{"compound": "clean (111) facet of Cu", "system": "reaction HfCl4 → HfCl3* + Cl* at a full inhibitor layer of pyrrole (bound by pyrrole → C4H4N* + ½ H2; 4.0 per nm²), A = 1.48 nm² per cell", "method": "r2SCAN+rVV10", "remark": "an unconfirmed saddle; the inhibitors move aside, over an unknown barrier", "Bader charge of the reacting Cu atom at the transition state [e]": 0.13, "Bader charge of the reacting Hf atom at the transition state [e]": 2.44, "Bader charge of the reacting Cl atom at the transition state [e]": -0.60}